First-principles data

r2SCAN+U run on Mg2HfTiO6 (R-3) finished: net moment = 0.0 μB per atom
HSE06 hybrid DFT run on Zn2VO4 (Imma) finished: net moment = 0.0 μB per atom
r2SCAN+rVV10 run on Ag₂SrSiS₄ (I4̄2m, no. 121) finished: net moment = 0.0 μB per atom
r2SCAN+rVV10 run on AlLa₅BaO₂Te (P4/mmm, no. 123) finished: net moment = 0.0 μB per atom
r2SCAN meta-GGA run on Zn₄Be₇Ni (R3̄m, no. 166) finished: net moment = 0.0 μB per atom
r2SCAN meta-GGA run on SrSiO₄H₂ (Fdd2, no. 43) finished: net moment = 0.0 μB per atom
r2SCANh run on Ti₄Y₃SmO₁₄ (R3̄m, no. 166) (remark: 4f moments left out) finished: net moment = 0.0 μB per atom
r2SCAN meta-GGA run on Hf₃CsN₄ (R3̄m, no. 166) finished: net moment = 0.0 μB per atom
r2SCAN+U run on MoLaO₄ (C2/c, no. 15) finished: net moment = 0.0 μB per atom
r2SCAN meta-GGA run on Be₂Zr (P6/mmm, no. 191) finished: net moment = 0.0 μB per atom
r2SCAN meta-GGA run on Zr₂HfSr₆Ge₂SiO₁₈ (P3̄, no. 147) finished: net moment = 0.0 μB per atom
r2SCAN meta-GGA run on PtBeBr₆ (P1̄, no. 2) finished: net moment = 0.0 μB per atom
r2SCAN meta-GGA run on Cu₂SrO₂ (Immm, no. 71) finished: net moment = 0.0 μB per atom
r2SCAN meta-GGA run on WEr₄N₄ (P4/nmm, no. 129) (remark: 4f moments left out) finished: net moment = 0.0 μB per atom
r2SCAN meta-GGA run on NiW4S8 (R3m) finished: net moment = 0.0 μB per atom
HSE06 hybrid DFT run on CuCs₂AsSe₄ (I4̄, no. 82) finished: net moment = 0.0 μB per atom